Simulation summary

rev-vdW-DF2 on r²SCAN+rVV10 geometries predicts that the reaction Si-N + H2 → Si-H + H-N of one molecule with one Si-N bond in Si$_3$N$_4$ (amorphous) (search over bonds of this kind, lowest result) (remark: barely checked against measurements; a learned potential made the glass; probably about 0.2 eV too low, to judge by coupled cluster on molecules) has an E$_{TS}$ (vs. free gas + empty glass) of 1.58 eV.

rev-vdW-DF2//r²SCAN+rVV10 gives the reaction Ru(chd)(CO)3 → Ru(chd)(CO)2* + CO* (Ru(chd)(CO)3 = tricarbonyl(1,3-cyclohexadiene)ruthenium) at a full inhibitor layer of (dimethylamino)trimethylsilane (bound by SiMe3(NMe2) → SiC5H14N* + ½ H2; 1.9 per nm²), less one molecule per cell, on bare Ru(0001) (1.57 nm² cell) (remark: not checked against measurements; the inhibitors move aside, over an unknown barrier) an apparent barrier (transition state vs. separated reactants) of -3.27 eV, an activation barrier from the adsorbed state of 0.08 eV, a shift of the transition-state energy by the inhibitor, inhibited less uninhibited surface, each at its best site of 0.17 eV and an energy change of reaction from isolated reactants to adsorbed products of -3.90 eV.

ωB97M-V//r²SCAN+rVV10 gives the reaction O-H* + Ru(acac)2(CO)2 → O-Ru(acac)(CO)2* + Hacac (Ru(acac)2(CO)2 = bis(acetylacetonato)dicarbonylruthenium) at a full inhibitor layer of (dimethylamino)trimethylsilane (bound by SiMe3(NMe2) + H* → SiC3H9* + C2H7N; 0.7 per nm²) on SiOCH model surface of methylated a-SiO$_2$ (2.8 Si-CH$_3$/nm², 1.4 OH/nm²) (simulation cell cross-section 1.45 nm²) (remark: not checked against measurements; from a constrained structure, not a true saddle; one patch of a glass that a learned potential made; the slab may have a lower form; the top may be a constrained point on the way into the layer) an apparent barrier (transition state vs. separated reactants) of 1.06 eV and a shift of the transition-state energy by the inhibitor, inhibited less uninhibited surface, each at its best site of 0.86 eV.

optB88-vdW//r²SCAN+rVV10 predicts that the reaction O-H* + AlMe2(OiPr) → O-AlMe(OiPr)* + CH4 (AlMe2(OiPr) = isopropoxodimethylaluminium) at a full inhibitor layer of aniline (bound by aniline + OH* → C6H6N* + H2O; 4.5 per nm²) on amorphous Al$_2$O$_3$ surface with an OH density of 7.2 nm⁻² (simulation cell cross-section 1.11 nm²) (remark: not checked against measurements; one patch of a glass that a learned potential made; the slab has a lower form) has an apparent barrier (transition state vs. separated reactants) of 0.70 eV, an activation barrier from the adsorbed state of 1.40 eV, a shift of the transition-state energy by the inhibitor, inhibited less uninhibited surface, each at its best site of 2.52 eV and an overall reaction energy, separated reactants to separated products of -1.20 eV.